Compound, Space group, System, Method, Remark, Result
tetragonal La4AsTe7, P-4m2, -, DFT (PBEsol), doubtful, density of states within about 0.4 eV of the Fermi level 0.231 states/eV per atom
CsCl-type CoGa, -, -, rMS-RPBEl, -, density of states within about 0.4 eV of the Fermi level 0.600 states/eV per atom
rhombohedral SrMg2ScAu4, R-3m, "neutral magnesium-site vacancy (VMg), 32-atom cell", DFT (PBEsol), -, density of states within about 0.4 eV of the Fermi level 0.549 states/eV per atom
PtCoNi2Ge4, Pm, -, LAK, -, density of states within about 0.4 eV of the Fermi level 0.311 states/eV per atom
hexagonal Ce3CoAlS7, P63, "neutral fluorine interstitial (F_{i}), 24-atom cell", MGGAC, -, density of states within about 0.4 eV of the Fermi level 0.425 states/eV per atom; spin polarisation near the Fermi level 74.82 %; net spin moment of the cell 9.794 μB; largest spin moment on one atom 2.285 μB
trigonal La3PSe2, P-3m1, "neutral selenium-site vacancy (VSe), 24-atom cell", DFT (PBEsol), -, density of states within about 0.4 eV of the Fermi level 0.566 states/eV per atom
Ta2W2SSe7, P3m1, -, r2SCAN+D3(BJ), -, density of states within about 0.4 eV of the Fermi level 0.344 states/eV per atom
TiTaRuAl5, P4/mmm, -, TPSS, -, density of states within about 0.4 eV of the Fermi level 0.641 states/eV per atom
tetragonal Sc2Rh5GaB2, P4/mbm, -, optB86b-vdW, -, density of states within about 0.4 eV of the Fermi level 0.311 states/eV per atom
SrMg2InGe, I4mm, "Au substituting for Mg, 1 in 10", DFT (r2SCAN), -, density of states within about 0.4 eV of the Fermi level 0.236 states/eV per atom
trigonal Zr2C, P-3m1, "titanium-for-zirconium substitution (TiZr), 12.5% Ti", vdW-DF-cx, -, density of states within about 0.4 eV of the Fermi level 0.854 states/eV per atom
tetragonal HfPdCu, P4/mmm, -, DFT (PBEsol), -, density of states within about 0.4 eV of the Fermi level 0.458 states/eV per atom; shear modulus (Hill average) 59.31 GPa; Young's modulus (Hill average) 159.3 GPa; elastic constant C11 199.1 GPa; elastic constant C12 162.6 GPa; elastic constant C13 124.4 GPa